Computed values

crystal, space group, method, remark, energy of formation [eV per atom]
AgBiTe2 (silver bismuth telluride), P4/mmm, vdW-DF3-opt2, doubtful: it includes the strain energy of another functional's geometry, -0.03
Sr3Sb2P, P-62m, PET-MAD-S 1.6 (machine-learned potential), -, -1.18
Cu3GaTe4, I-42m, vdW-DF-cx, doubtful: it includes the strain energy of another functional's geometry, 0.01
MnCu2Ga, F-43m, DFT-LDA, -, 0.05
In5GaAs3Sb3, P3m1, MACE-MPA-0 (machine-learned potential), -, -0.15
TiPdSi, Pnma, vdW-DF3-opt1, -, -0.86
Cr3Ga2, P4/mbm, GGA-PBEsol, not the ground state, 0.29
BaAgAlF6, P312, PET-MAD-S 1.6 (machine-learned potential), -, -3.39